We ran DFT-r2SCAN on CsBa2Ta3O10 in P4/mmm and found that its mn* parallel to the (001) plane is 0.30 m₀.

When the 151Eu Mössbauer resonance in LiEuBS3 in Pnma, no. 62 is calculated with DFT-r2SCAN, the Eu Mössbauer isomer shift with respect to EuF3 is -12.3 mm/s, the quadrupolar coupling constant at the Eu nucleus is -4.30 mm/s, the Vzz at the Eu nucleus is -3.43 ×10²¹ V/m² and the europium electric field gradient (EFG) asymmetry parameter is 0.54.

When La3NiAl3Si2 in P-62m, no. 189 is calculated with DFT-r2SCAN, the closest Ni–Al contact distance is 2.72 angstrom, the closest Al–Si contact distance is 2.87 angstrom and the closest La–Ni contact distance is 2.90 angstrom.

When ScPaBr6 in C2/m, no. 12 is calculated with r2SCAN+rVV10, the energy above hull (E_hull) is 71 meV per atom, the atomization energy per atom is 4.22 eV/atom, the density is 4.88 g cm⁻³ and the formation energy with SOC is -1.715 eV/atom.

We ran DFT-HSE06 on Ba3MoN4 in Pbca, no. 61 and found that its theoretical minimum direct energy gap is 2.80 eV and its theoretical energy gap including spin-orbit interaction is 2.80 eV.

When YbAu3 in Pmmn, no. 59 is calculated with DFT-r2SCAN, the free-carrier plasma frequency is 3.25 eV, the root-mean-square Fermi velocity is 2.26 ×10⁵ m/s, the figure of merit ρ0λ is 15.6 ×10⁻¹⁶ Ω m², the lowest Drude plasma frequency is 3.21 eV, the largest principal plasma frequency is 3.28 eV and the best-axis ρλ is 15.4 ×10⁻¹⁶ Ω m².

We ran r2SCAN+U+rVV10 shifted to the HSE06 gap on Mn2RhI6 in C2/m, no. 12 and found that its theoretical onset energy in excess of the band gap Eg is 0.50 eV, its optical absorption edge at 10 μm⁻¹ (direct transitions only) is 2.17 eV, its 589 nm absorption coefficient due to k-conserving transitions is 5.7 per μm and its ideal solar cell efficiency for a 0.5 μm thick absorber with direct absorption only is 21.4 %.

We ran DFT-r2SCAN on Fe2AlGe in P4/mmm, no. 123 and found that its unscreened Drude plasma energy is 4.40 eV, its smallest eigenvalue of the unscreened plasma frequency tensor is 4.28 eV, its lowest plasmon energy is 20.30 eV, its negative of the ratio of the real to the imaginary part of the permittivity at 633 nm is 0.02, its solar absorptivity of the opaque material is 48 % and its visible light transmittance of a 10 nm film is 32 %.

When ordered Sr0.8Ca0.2Se in I4/mmm, no. 139 is calculated with r2SCAN+rVV10, the band gap pressure coefficient is -46.2 meV/GPa, the theoretical band-gap deformation potential dE_g/d ln V is 2.21 eV, the theoretical change in the smallest direct energy gap per unit volumetric strain is 2.12 eV and the bulk modulus is 47.8 GPa.

When HfRhP in Pnma, no. 62 is calculated with DFT-HSE06, the theoretical energy gap including spin-orbit interaction is 0.00 eV.

We ran DFT-r2SCAN on NbCoRu2 in P4/mmm and found that its mean atoms-in-molecules (AIM) basin volume for Nb is 12.0 Å^3, its mean atoms-in-molecules (AIM) basin volume for Co is 11.7 Å^3 and its mean atoms-in-molecules (AIM) basin volume for Ru is 15.7 Å^3.

When CsRbCdBr4 in Ama2, no. 40 is calculated with r2SCAN+rVV10, the average volume per atom is 38.6 Å3/atom.

We ran DFT-HSE06 on MnTi2F9 in C2/m, no. 12 and found that its theoretical band gap in one spin channel is 7.19 eV.

We ran r2SCAN+rVV10 on RbFeZrSe3 in P21/m and found that its b-axis hole effective mass is 4.8 m₀ and its hole effective mass at 2 degrees from the crystallographic a direction is 6.2 m₀.

When Rb8O3Cl2 in C2/m, no. 12 is calculated with r2SCAN+rVV10, the closest Rb–O contact distance is 2.68 angstrom and the closest Rb–Cl contact distance is 3.27 angstrom.

We ran DFT-r2SCAN on MnGe13Si17P in Pm, no. 6 and found that its formation energy is 0.02 eV/atom.